DD-r2SCAN predicts that Fe at a substitutional site in C (Fd-3m) (spin state with total moment 0 μB for defect charge 0 and 1 μB for defect charge -1) (remark: such barriers missed their lab check, and real ones can be far lower) has a Marcus barrier for conduction-band electron capture by the 0 charge state of 1.58 eV.

HSE06 predicts that Pt on Si's site in 4H-SiC (P63mc) (on the hexagonal site of Si, net spin 3 μB at charge -1 and 2 μB at charge -2) (remark: such barriers missed their lab check, and real ones can be far lower) has a Marcus barrier for conduction-band electron capture by the -1 charge state of 0.05 eV.

r2SCAN gives an oxygen divacancy (Vac_O–Vac_O) in zincite (ZnO) (spin state with total moment 1 μB for defect charge +3 and 0 μB for defect charge +2) (remark: one charge is never the lowest (negative U); the pair isn't bound at some charges; one charge would lose its carrier to a band; from an extrapolated curve; such barriers missed their lab check, and real ones can be far lower) a Marcus barrier for conduction-band electron capture by the +3 charge state of 0.27 eV and a Marcus barrier for hole capture in charge state +2 of 0.52 eV.

r2SCAN gives Te on O's site in monoclinic HfO2 (P21/c) (on the O site with 4 Hf neighbours at a mean 2.20 Å, net spin 0 μB at charge +4 and 1 μB at charge +3) (remark: it has rearranged away from the named sites; one charge is never the lowest (negative U); an unsure charge correction; such barriers missed their lab check, and real ones can be far lower) a Marcus barrier for conduction-band electron capture by the +4 charge state of 0.21 eV.